Simulation summary

Task: estimate the GGA-PBEsol result for a (001) superlattice of rutile TiO2 and SiO2 (3 and 3 cation planes in turn, stress-free, space group Amm2, the ideal rutile cell's axes a ≤ b) (remark: not checked against measurements).
Answer: lattice constant a 4.377 Å, lattice constant b 4.377 Å, lattice constant c 2.847 Å, volume per formula unit 27.27 Å³ and largest deviation of a cell angle from 90° 0.5 degrees

Q: What does LDA give for wz-GaN with a cation-site In concentration of 8.33% (fully relaxed Ga<sub>44</sub>In<sub>4</sub>N<sub>48</sub> supercell, one special quasi-random structure) (remark: not checked against measurements)?
A: The lattice constant a is 3.182 Å and the lattice constant c is 5.183 Å.

Task: estimate the GGA-PBEsol result for polar o-Hf<sub>0.5</sub>Zr<sub>0.5</sub>O<sub>2</sub> with 6.25% of the cations replaced by Sc and 1.56% of the O sites left vacant as compensation ((001) film, ε<sub>xx</sub> = ε<sub>yy</sub> = -1%, single SQS cell (Hf<sub>15</sub>Zr<sub>15</sub>Sc<sub>2</sub>O<sub>63</sub>)) (remark: not checked against measurements).
Answer: lattice constant a 5.181 Å, lattice constant b 4.984 Å and lattice constant c 5.100 Å

Task: estimate the GGA-PBEsol result for B-substituted rutile TiO<sub>2</sub> (12-f.u. supercell, 2 B_Ti, 1 oxygen vacancy) (lowest-energy configuration found, relaxed to zero stress, space group P1, parent rutile axes with a ≤ b) (remark: not checked against measurements; the rutile cell is partly reconstructed; the rutile cell can't hold a distortion that may lower it).
Answer: lattice constant a 4.532 Å, lattice constant b 4.675 Å, lattice constant c 2.899 Å, volume per formula unit 30.71 Å³ and largest deviation of a cell angle from 90° 0.6 degrees

Q: What does r²SCAN give for Zn and Si co-doped wurtzite GaN (8.33% and 8.33% of cation sites, respectively) (fully relaxed Ga<sub>40</sub>Zn<sub>4</sub>Si<sub>4</sub>N<sub>48</sub> supercell, one special quasi-random structure) (remark: not checked against measurements)?
A: The lattice constant a is 3.169 Å and the lattice constant c is 5.168 Å.

Q: What does GGA-PBEsol give for rutile-structured TiO<sub>2</sub> ((100) film strained 50% of the way to the lattice of MoO2, space group C2, the ideal rutile cell's axes) (remark: not checked against measurements; its symmetry isn't settled)?
A: The lattice constant a is 4.580 Å, the lattice constant b is 4.719 Å, the lattice constant c is 2.856 Å and the volume per formula unit is 30.87 Å³.

Q: What does r2SCAN+rVV10 give for rutile TiO2 with 1 Hf for Ti in 8 formula units ((110) film clamped to the lattice of SnO2, space group Cm, the ideal rutile cell's axes a ≤ b) (remark: not checked against measurements; functionals give different space groups; for one orientation of the dopants)?
A: The lattice constant a is 4.611 Å, the lattice constant b is 4.611 Å, the lattice constant c is 3.201 Å, the volume per formula unit is 33.95 Å³ and the largest deviation of a cell angle from 90° is 4.0 degrees.

Q: What does r²SCAN give for a random substitutional Cu<sub>0.667</sub>Zn<sub>0.333</sub> alloy with the fcc structure?
A: The lattice constant a is 3.647 Å, the mean Cu-Cu bond length is 2.571 Å, the mean Cu-Zn bond length is 2.574 Å and the mean Zn-Zn bond length is 2.638 Å.